At the PW91 level, LaYO₃ (No. 156) shows an effective mass of electrons of 1.03 m_0. At the GGA-PBEsol level, beta-Ti (remark: doubtful: the cell is unstable against strain in DFT) shows a C11 of 99.11 GPa, a C12 of 118.8 GPa and a C44 of 39.89 GPa.